DFT results

1. MgSO4 in Pnma, (110) surface, ending in O over O, from the bulk band edges: HSE06 EA 1.71 eV
2. alpha-RuP4 in P21/c, (001) surface, ending in P over Ru, from the bulk band edges: HSE06 EA 4.11 eV
3. MnIn2Zr2S6 in C2/m, (001) surface, terminated by half a plane of In, with 3 S beneath, from the bulk band edges: r2SCAN EA 3.73 eV
4. MgZn3S4 in P-43m, (110) surface, ending in MgZnS2 over Zn2S2, from the bulk band edges: HSE06 EA 3.14 eV
5. Ba2LaBiO6 in C2/m, (11-1) surface, ending in O over 2 Ba, from the bulk band edges: HSE06 EA 1.44 eV
6. Zn4Se3S in R3m, (10-116) surface, ending in Zn4Se3S over Zn4Se3S, from the bulk band edges: r2SCAN EA 4.03 eV
7. K2Nd(NO3)5·2H2O in Fdd2, (110) surface, ending in O (out of O3H) over O, NO (out of NO2), half a plane of N, O (out of NO2), OH, O2H, K, NO2, O2H (out of O3H) and O2H, from the bulk band edges: r2SCAN (remark: 4f levels left out) EA 3.56 eV
8. NaAuO2 in Cmcm, (010) surface, Na-terminated, with 2 O beneath, from the bulk band edges: r2SCAN EA 1.86 eV